Calculated properties

Task: estimate the HSE result for orthorhombic Ba2BN2F [Pnma, #62].
Answer: calculated minimum vertical gap between the valence and conduction bands 3.69 eV and calculated Eg^SOC 3.69 eV

Task: estimate the r2SCAN+rVV10 result for a cubic TiN (100)/orthorhombic Sr2Nb2O7 (010) junction.
Answer: minimum interfacial distance 1.97 angstrom and interface dipole barrier -0.783 eV

Task: estimate the r2SCAN+rVV10 with HSE06 band edges result for P-6m2 WN(10-10) on Fm-3m RbH(100) (remark: this method failed a lab check: a barrier's change between two metals on one substrate).
Answer: ΦBn 3.44 eV and ΦBp 0.463 eV

Task: estimate the r2SCAN+rVV10 with HSE06 band edges result for TiO2 (112) [I41/amd] contacted by monoclinic Ni3Sn4 (100) (remark: this method failed a lab check: a barrier's change between two metals on one substrate).
Answer: ΦBn 0.245 eV and ΦBp 3.35 eV

Task: estimate the r2SCAN+rVV10 result for the spinel-type MgAl2O4 (001)–Nb (110) interface.
Answer: interfacial separation 2.39 angstrom

Q: What does r2SCAN+rVV10 give for a cubic TiIr3 (100)/orthorhombic Zn2SnO4 (001) [spinel (100)] junction?
A: The minimum interfacial distance is 1.87 angstrom and the interface dipole barrier is 0.942 eV.

Task: estimate the r2SCAN+rVV10 result for a hexagonal GaS (0001)/monoclinic AlNbO4 (001) junction.
Answer: work of interfacial separation 0.298 J m⁻², minimum interfacial distance 3.17 angstrom and interface dipole barrier -0.190 eV

In the lab, Al on AlN shows a Schottky barrier for electrons of 1.76 eV (film).
Task: estimate the r2SCAN+rVV10 with HSE06 band edges result for hexagonal AlN (11-20) contacted by fcc Al (111) (remark: this method failed a lab check: a barrier's change between two metals on one substrate).
Answer: ΦBn 2.36 eV and ΦBp 3.28 eV

Task: estimate the r²SCAN result for ZrCuSiAs-type SmMnAsO.
Answer: D_calc 6.84 g cm⁻³ and energy above the lowest-energy combination of other phases -110 meV per atom

Q: What does r2SCAN+rVV10 give for a cubic HoTe (100)/cubic BaZrO3 (100) junction?
A: The minimum interfacial distance is 2.47 angstrom and the interface dipole barrier is 1.65 eV.

Task: estimate the r2SCAN+rVV10 result for an AlB2-type YSi2 (10-11)/4H SiC (11-20) junction (remark: this method failed a lab check: work of separation).
Answer: work of interfacial separation 2.09 J m⁻²

Q: What does r2SCAN+rVV10 with HSE06 band edges give for Pnma CaTiO3(100) on P-4m2 Ga2AsP(112) [zincblende (110)], fit 3?
A: The valence band offset Ev(CaTiO3) − Ev(Ga2AsP) is -3.67 eV and the conduction band offset Ec(CaTiO3) − Ec(Ga2AsP) is -1.50 eV.

Task: estimate the r2SCAN+rVV10 result for a hexagonal TaS2 (0001)/hexagonal GaN (11-20) junction (remark: this method failed a lab check: work of separation).
Answer: work of interfacial separation 0.422 J m⁻²

Task: estimate the r2SCAN+rVV10 result for P-3m1 MgCl2(0001) on Pnma CuSbS2(001).
Answer: work of interfacial separation 0.231 J m⁻², minimum interfacial distance 3.47 angstrom and interface dipole barrier -0.152 eV

Q: What does r2SCAN+rVV10 give for WSeTe on PtSSe?
A: The interlayer binding energy is 16.1 meV/Å^2, the interlayer spacing is 3.70 angstrom and the interfacial dipole step ΔV is -0.153 eV.

Q: What does r²SCAN give for cubic Ti2WIn [Fm-3m, #225]?
A: The B0 is 159 GPa.

Q: What does r²SCAN give for a Hf0.6Nd0.4O1.1N0.47 gate dielectric on 4H-SiC (remark: a learned potential made the glass)?
A: The density ρ of the insulating film is 8.15 g cm⁻³ and the high-frequency dielectric constant of the insulator is 4.83.

Task: estimate the r2SCAN+rVV10 with HSE06 band edges result for I41/amd Mo2N(001) on I4/mmm SnF4(001) (remark: this method failed a lab check: a barrier's change between two metals on one substrate).
Answer: ΦBn -0.0297 eV and ΦBp 5.57 eV

Q: What does r2SCAN+rVV10 with HSE06 band edges give for Fd-3m LaRu2(100) on Fm-3m LiBr(100) (remark: this method failed a lab check: a barrier's change between two metals on one substrate)?
A: The ΦBn is 2.15 eV and the ΦBp is 3.98 eV.

Q: What does r2SCAN+rVV10 give for a cubic TiN (100)/rhombohedral RbErO2 (0001) junction?
A: The minimum interfacial distance is 3.54 angstrom and the interface dipole barrier is 1.42 eV.

When LaAlO3 (R-3c) is measured, the formation enthalpy is -3588 kJ/mol for La2Al2O6 (298 K).
Task: estimate the GGA-PBEsol result for rhombohedral LAO [R-3c, #167].
Answer: heat of formation -3.40 eV per atom

Task: estimate the r2SCAN+rVV10 with HSE06 band edges result for tetragonal ZrO2 (001) contacted by fcc Co (100) (remark: this method failed a lab check: a barrier's change between two metals on one substrate).
Answer: ΦBn 1.33 eV and ΦBp 4.36 eV

Task: estimate the r2SCAN+rVV10 with HSE06 band edges result for the orthorhombic AlInN2 (100) [wurtzite (11-20)]/tetragonal Si3Ge (110) [diamond structure (100)] heterojunction.
Answer: valence band offset Ev(AlInN2) − Ev(Si3Ge) -1.32 eV and conduction band offset Ec(AlInN2) − Ec(Si3Ge) 0.366 eV

Task: estimate the r²SCAN result for V3Si on In2AsP(110).
Answer: interfacial energy per unit area (γ_int) 0.749 J m⁻²

Task: estimate the r2SCAN+rVV10 result for a tetragonal AlGaAs2 (112) [zincblende (110)]/rhombohedral RbLaO2 (10-14) junction.
Answer: work of interfacial separation 0.747 J m⁻², minimum interfacial distance 1.74 angstrom and interface dipole barrier 2.14 eV

Task: estimate the a dielectric-dependent hybrid+SOC result for the SrZr0.5Hf0.5O3/PbSnO3 heterojunction, coherently strained to (001)-oriented Sr0.5Pb0.5SnO3 (remark: this method failed a lab check: barrier for electrons).
Answer: conduction band offset Ec(PbSnO3) − Ec(SrZr0.5Hf0.5O3) -2.09 eV

Task: estimate the HSE06+SOC result for the InGaAs (68.75% In)/InAlAs (62.5% In) heterojunction, coherently strained to (001)-oriented In0.75Al0.25As.
Answer: conduction band offset Ec(In0.625Al0.375As) − Ec(In0.6875Ga0.3125As) 0.461 eV, valence band offset Ev(In0.6875Ga0.3125As) − Ev(In0.625Al0.375As) 0.178 eV, calculated band gap of In0.6875Ga0.3125As 0.405 eV and calculated band gap of In0.625Al0.375As 1.04 eV

Task: estimate the r2SCAN+rVV10 with HSE06 band edges result for cubic CaS (100) contacted by fcc Rh (100) (remark: this method failed a lab check: a barrier's change between two metals on one substrate).
Answer: ΦBn 1.18 eV and ΦBp 2.22 eV

Q: What does r2SCAN+rVV10 with HSE06 band edges give for the cubic ZnS (110)/tetragonal Cu2ZnGeS4 (001) heterojunction, fit 3?
A: The valence band offset Ev(ZnS) − Ev(Cu2ZnGeS4) is -1.44 eV and the conduction band offset Ec(ZnS) − Ec(Cu2ZnGeS4) is 0.303 eV.

Q: What does r2SCAN+rVV10 give for an orthorhombic TiSi (001)/zinc-blende ZnTe (110) junction?
A: The minimum interfacial distance is 2.43 angstrom and the interface dipole barrier is -0.420 eV.

Q: What does r2SCAN+rVV10 give for the ZrO2 (001) (tetragonal zirconia type)–Au (001) interface?
A: The interfacial separation is 2.24 angstrom.

Task: estimate the r²SCAN result for tetragonal Mg2Ir2Be [P4/mbm, #127] (remark: the magnetic order is undecided).
Answer: magnetization M 0.00 Bohr magnetons per atom